Computed values

We ran rVV10 on Si2H6Cl5SeTa in Cmc2_1, orthorhombic and found that its lowest zone-center optical phonon frequency (negative if imaginary) is -42.50 cm⁻¹.